Computed values

At the PET-OMat-S (machine-learned potential) level, RhPt2Pd8 in No. 12 shows a bulk modulus of 179 GPa.
At the r2SCAN level, a LaNiAu2(0 1 0) slab in No. 63 (slab thickness = 14.6 Å) shows a density of states within about 0.2 eV of the Fermi level of 0.570 states/eV per atom.
At the PBEsol level, a neutral Sr monovacancy (V(Sr)) (14-fold site) in Sr5Al6 in No. 187 (33 atoms/cell) shows a density of states within about 0.4 eV of the Fermi level of 0.650 states/eV per atom.
According to r2SCAN, a substitutional Bi impurity at the Ti site (Bi(Ti)) in tetragonal SrTiO3 in No. 140 (1/8 substitution) has a lattice constant a of 5.564 Å, a lattice constant c of 7.978 Å, a mean distance from the doped site to its 6 nearest neighbours of 2.140 Å and a change in volume per atom of 3.628 %.
At the HSE06+D3 level, HfZrTiS6 in No. 8 shows a calculated smallest direct gap of 1.445 eV.
At the SevenNet-0 (machine-learned potential) level, LaAu6 in No. 15 shows a bulk modulus of 106 GPa.
According to r2SCAN, the (010) surface of In4GaPAs4 in Cm (6.3 Å film) has an ionization energy of 5.2 eV.
At the HISS level, AgZn4 in No. 139 (remark: doubtful) shows a density of states within about 0.4 eV of the Fermi level of 0.205 states/eV per atom.
According to OFR2, a substitutional Mn impurity at the Cu site (Mn(Cu)) in Cu2HgSnTe4 in No. 121 (1/8 substitution) (remark: doubtful: the moment doesn't fit the electron count, so bands are partly filled on this k-mesh) has a calculated gap between filled and empty levels of 0.000 eV.
According to DD-r2SCANH, a substitutional Hf impurity at the Lu site (Hf(Lu)) in M'-type LuTaO4 (1/4 substitution) has a calculated widest gap near the Fermi level of 4.089 eV, a calculated gap between filled and empty levels of 2.070 eV and a net spin moment of the cell of 1 μB.
According to r2SCAN-L, a substitutional As impurity at the Sn site (As(Sn)) in ordered Ta0.5Nb0.5Sn2 in No. 140 (1/16 substitution) has a density of states within about 0.4 eV of the Fermi level of 0.549 states/eV per atom.
According to HSE12, the (110) surface of Sr2Ca in I4/mmm (5.8 Å film) has a density of states within about 0.2 eV of the Fermi level of 0.910 states/eV per atom.